crystal; case; functional; remark; XPS chemical shift ΔE_b of the Zn 2p level relative to its mean in the defect-free film [eV]
low-density amorphous structure of InGaZnO4 at 5.24 grams per cubic centimetre; "Zn atom (neighbours O at 1.86 and 1.99 Å; H at 1.63 and 1.87 Å; nearest metal Zn at 2.84 Å; 1.63 Å from the defect) at an O vacancy holding two H (charge 0; as two H on metals; the missing O was bonded to 2 Ga and 1 Zn; nearest metals Zn at 1.7 Å, Ga at 2.0 Å, Ga at 2.7 Å, Zn at 2.8 Å and Zn at 3.5 Å)"; HSE06 ΔSCF on r2SCAN geometries; "not checked against measurements; a learned potential made the glass; includes a lasting rearrangement of the glass"; 0.65